- clean (110) facet of W, reaction Ru(tmm)(CO)3 → Ru(tmm)(CO)2* + CO* (Ru(tmm)(CO)3 = tricarbonyl(trimethylenemethane)ruthenium) at a full inhibitor layer of butylphosphonic acid (bound by BuPO3H2 → PC4H10O3* + ½ H2; 5.4 per nm²), in-plane cell area 1.48 nm², pressure of the gas 10 Pa: transition-state theory on optB88-vdW//r2SCAN+rVV10 (remark: not checked against measurements; from a constrained structure, not a true saddle; the final products' energy is unknown; the inhibitors move aside, over an unknown barrier; with estimated vibrations) log10 of the site-normalised net rate (s⁻¹) at 150 °C, parallel reactions not considered -99.1, log10 of the site-normalised net rate (s⁻¹) at 250 °C, parallel reactions not considered -80.8, log10 of the site-normalised net rate (s⁻¹) at 350 °C, parallel reactions not considered -68.3
- a-SiO₂ slab with 4.1 surface OH per nm², reaction C5H9O2* + H2O → tBuCOOH + OH* at a full inhibitor layer of pivalic acid (bound by tBuCOOH + OH* → C5H9O2* + H2O; 2.8 per nm²), in-plane cell area 1.45 nm², pressure of the gas 10 Pa: transition-state theory on rev-vdW-DF2//r2SCAN+rVV10 (remark: r2SCAN+rVV10 missed its lab check on layers' densities and losses; a higher saddle may lie on the way; one patch of a glass that a learned potential made; the loss may only thin the layer; the slab has a lower form) log10 of the site-normalised net rate (s⁻¹) at 150 °C, parallel reactions not considered -2.8, log10 of the site-normalised net rate (s⁻¹) at 250 °C, parallel reactions not considered -2.2, log10 of the site-normalised net rate (s⁻¹) at 350 °C, parallel reactions not considered -1.7, log10 of the site-normalised net rate (s⁻¹) at 450 °C, parallel reactions not considered -1.4
- clean (111) facet of Cu, reaction Hf(NEtMe)4 → Hf(NEtMe)3* + NEtMe* (Hf(NEtMe)4 = tetrakis(ethylmethylamido)hafnium) at a full inhibitor layer of butylphosphonic acid (bound by BuPO3H2 → PC4H10O3* + ½ H2; 5.4 per nm²), less one molecule per cell,, in-plane cell area 1.48 nm², pressure of the gas 10 Pa: transition-state theory on r2SCAN+rVV10 (remark: not checked against measurements; a surface atom is drawn up, over an unknown barrier; from a constrained structure, not a true saddle; the final products' energy is unknown; the inhibitors move aside, over an unknown barrier; the reference layer relaxed to a lower form; with estimated vibrations) log10 of the site-normalised net rate (s⁻¹) at 150 °C, parallel reactions not considered -47.0, log10 of the site-normalised net rate (s⁻¹) at 250 °C, parallel reactions not considered -39.1, log10 of the site-normalised net rate (s⁻¹) at 350 °C, parallel reactions not considered -33.7
- clean (0001) facet of Ru, reaction [C5H14NSi]* + Hf(NMe2)4 → NMe2* + [C5H14NSi]Hf(NMe2)3* (Hf(NMe2)4 = tetrakis(dimethylamido)hafnium) at a full inhibitor layer of (dimethylamino)trimethylsilane (bound by SiMe3(NMe2) → SiC5H14N* + ½ H2; 1.9 per nm²), in-plane cell area 1.57 nm², pressure of the gas 10 Pa: transition-state theory on r2SCAN+rVV10 (remark: not checked against measurements; from a constrained structure, not a true saddle; the product can fall back, so it assumes a further step that takes 1 s; with estimated vibrations) log10 of the site-normalised net rate (s⁻¹) at 150 °C, parallel reactions not considered -21.3, log10 of the site-normalised net rate (s⁻¹) at 250 °C, parallel reactions not considered -20.0, log10 of the site-normalised net rate (s⁻¹) at 350 °C, parallel reactions not considered -20.0